First-principles data

1. YInSe2S (Cc): HSE06 (remark: doubtful: it includes the strain energy of another functional's geometry) mixing enthalpy with respect to R3c YInSe3 and R3c YInS3 0.331 meV/atom